* Ca5YWO7F5 (P1): DFT-HSE06 theoretical direct gap E$_{g}$^dir 5.11 eV, theoretical band gap including spin-orbit coupling 5.00 eV
* Al3 F18 Na1 Si2 (P-3m1): DFT-HSE06 theoretical direct gap E$_{g}$^dir 9.15 eV
* Al1 O6 Sb1 Se1 (P3): r²SCAN+D4 theoretical direct gap E$_{g}$^dir 2.66 eV
* Ge1 Si9 (R3m): HSE06+D3 theoretical direct gap E$_{g}$^dir 2.18 eV, theoretical band gap including spin-orbit coupling 0.99 eV, crystallographic density D$_{x}$ 2.73 g/cc, decomposition energy (negative if stable) 6 meV/atom
* Rh1 Sc1 Te1 (P6$_{3}$mc): DFT-HSE06 theoretical direct gap E$_{g}$^dir 0.54 eV, theoretical band gap including spin-orbit coupling 0.44 eV
* O21 Y10 (P-1): DFT-HSE06 theoretical direct gap E$_{g}$^dir 5.45 eV
* Ag1 Ca2 Ga1 Te4 (P2$_{1}$/m): DFT-HSE06 theoretical direct gap E$_{g}$^dir 1.68 eV, theoretical band gap including spin-orbit coupling 1.22 eV
* Hf1 Ni1 O12 W3 (R-3): DFT-HSE06 theoretical direct gap E$_{g}$^dir 5.27 eV, crystallographic density D$_{x}$ 5.11 g/cc, decomposition energy (negative if stable) -4 meV/atom
* B2 S1 Se1 (R3m): DFT-HSE06 theoretical direct gap E$_{g}$^dir 4.08 eV
* Ag1 F4 Y1 (P3): DFT-HSE06 theoretical direct gap E$_{g}$^dir 4.75 eV, theoretical band gap including spin-orbit coupling 4.56 eV
* Ba1 Bi1 K1 Pt1 (Ama2): HSEsol theoretical direct gap E$_{g}$^dir 0.88 eV, theoretical band gap including spin-orbit coupling 0.64 eV, crystallographic density D$_{x}$ 7.24 g/cc, decomposition energy (negative if stable) 119 meV/atom
* N4 O1 Si1 Th1 Y2 (I4/mcm): HSEsol theoretical direct gap E$_{g}$^dir 3.07 eV, theoretical band gap including spin-orbit coupling 3.07 eV, crystallographic density D$_{x}$ 7.82 g/cc, decomposition energy (negative if stable) -24 meV/atom
* Sr4Ga6O12(O2) (R3): DFT-HSE06 theoretical direct gap E$_{g}$^dir 4.08 eV, theoretical band gap including spin-orbit coupling 4.06 eV, crystallographic density D$_{x}$ 4.07 g/cc, decomposition energy (negative if stable) 31 meV/atom
* YLF (LiYF$_{4}$): DFT-HSE06 theoretical direct gap E$_{g}$^dir 10.34 eV; vs lab value: band gap = 10.3 eV (scheelite, single crystal)
* Ga3 O6 Sc1 (P2$_{1}$/m): DFT-HSE06 theoretical direct gap E$_{g}$^dir 4.66 eV, theoretical band gap including spin-orbit coupling 4.66 eV, crystallographic density D$_{x}$ 5.21 g/cc, decomposition energy (negative if stable) 6 meV/atom
* Li4 O4 Si1 (Cmcm): DFT-HSE06 theoretical direct gap E$_{g}$^dir 7.35 eV